When trigonal Cd3SeTe2 (space group P3m1, No. 156) is calculated with PBEsol+D3, the volume is 31 Å³ per atom. We ran revTPSS on hexagonal NaLiS2 (space group P6_3/mmc, No. 194) ((0001) in-plane biaxial strain of -1.5%) and found that its volume is 19 Å³ per atom. We ran DFT-PBEsol on orthorhombic TaNb3O8 (space group Cmmm, No. 65) ((001) in-plane biaxial strain of +1%) and found that its volume is 12 Å³ per atom. When monoclinic Ga4HfO8 (space group C2/m, No. 12) is calculated with GFN1-xTB (tight binding), the volume is 12 Å³ per atom.